First-principles data

Formula; Symmetry; System; Method; Energy of cleavage [J/m2]
In2Te5; Cmc21; nanosheet, 1-layer; PET-MAD-S 1.6+D3(BJ) (machine-learned potential); 0.3